First-principles data

| formula | case | method | shortest bond from adsorbate F to surface Zn [Å] | Mo-F bond length within the adsorbate [Å] | Mo-O bond length within the adsorbate [Å] |
|---|---|---|---|---|---|
| MoOF₄(ads) on Zn-precovered Mo(110) with an Zn areal density of 14.3 × 10^14 cm⁻² | surface cell area 1.12 nm² | rev-vdW-DF2 | 2.22 | 1.96 | 1.66 |